compound  space group  case  method  remark  quadrupole coupling eQVzz/h of ¹⁷O [MHz]  net spin on the atom (in its Voronoi cell) [electrons]
polar orthorhombic hafnium(IV) oxide  Pca21  Y_{Hf}–La_{Hf} center, charge -1, spin 1/2, about C1 symmetry, nucleus: O with 1 O at 2.12 Å, 3 Hf at 2.18 to 2.23 Å and 1 Y at 2.40 Å, 2.12 Å from the atom with the most spin  r2SCAN on HSE06 geometries  this charge is never the stable one; the electron may be partly the host's own  -5.26  0.343